{"formula": "InGa2P2As", "sg": "Imm2", "case": "(010) surface, 4.0 Å film", "xc": "PW91", "calculated smallest direct gap [eV]": 1.208}
{"formula": "BiSbSnTe4", "sg": "R3m", "case": "sheet, 1L", "xc": "r²SCAN+rVV10", "calculated smallest direct gap [eV]": 0.933}
{"formula": "HgSSeZn", "sg": "P3m1", "xc": "DFT-HSE06", "calculated smallest direct gap [eV]": 0.828}
{"formula": "AlN(10-10) surface", "case": "8.1 Å slab", "expt.": "bulk AlN (adamantine, P63mc): band gap = 6.2 eV (300 K)", "xc": "HSE06@PBE", "calculated smallest direct gap [eV]": 3.849}
{"formula": "Hg2S2SeZn(11-20) surface", "sg": "P3m1", "case": "8.3 Å slab", "xc": "PBEsol+D3(BJ)", "calculated smallest direct gap [eV]": 0.986}
{"formula": "Li2NbO6Ta(11-20) surface", "sg": "R-3", "case": "5.2 Å slab", "xc": "HSE06@PBE", "calculated smallest direct gap [eV]": 5.387}
{"formula": "C3Ge2Si5(100) surface", "sg": "C2", "case": "15.3 Å slab", "xc": "DFT-PBE", "remark": "doubtful: the cells may differ in a second way, such as a distortion that only some of them made, so their differences needn't come from the stated change", "calculated smallest direct gap [eV]": 0.492}
{"formula": "MoSeTe", "sg": "P-3m1", "case": "sheet, 1L", "xc": "HSE06@PBE", "calculated smallest direct gap [eV]": 1.961}